First-principles data

According to r²SCAN+rVV10, Ca2CuFeO4 in Imma has a magnetic moment of 0.0 μB/atom.